According to r2SCAN molecular dynamics, the recoil ejection of CH3 from the surface of Si(111), with one CH3 on each top Si atom (individual trajectory after a 3.687 eV surface-normal kick toward the vacuum on CH3 as a whole, linked to the slab by 1 C–Si bond, its C located 0.40 Å below the uppermost atom, 1.15 nm² cell at 0 K) has a strongest force attracting the CH3 species back towards the surface of 2.70 eV/Å, a vertical displacement of CH3 at maximum force of 0.530 angstrom, an emission angle θ with respect to the surface normal as the CH3 comes clear of 1 deg, an E∥ of CH3 as it clears the surface of 0.00 eV, a rovibrational kinetic energy of CH3 as it clears the surface of 0.00 eV and a kinetic energy Ek of the slab as the CH3 comes free of the surface of 0.19 eV.